a Mn adatom on W(211) was studied in GGA-PBEsol, where its dTS(ad–W), shortest, lowest-barrier hop equals 2.52 Å, its zTS − z_top(clean) for the lowest-barrier hop equals 1.29 Å, its Bader charge at the transition state of the lowest-barrier hop equals 0.20 e and its abs(μ_spin) on the adatom (Hirshfeld, easiest-hop saddle) equals 3.73 μB.